Computed values

Q: What does PBEsol ΔSCF on r²SCAN+rVV10 geometries give for a surface Y atom (bonded to 5 O, and to 2 O of the adsorbate; 1.4 Å below the adsorbate-free surface's top heavy atom) beside reacted acetylacetone (enol) (split into C5H7O2 (on Y) and H (on O)) on bixbyite (Ia-3) Y2O3 with a hydroxylated (111) face carrying bridging OH at an areal density of 3.1 nm⁻² (surface coverage 0.52 nm⁻²) (remark: its lab check passed, but had no case like this; other products may be lower; less sure for a transition metal in a compound)?
A: The Y 3d5/2 relative binding energy (substrate line set to zero) is 0.61 eV.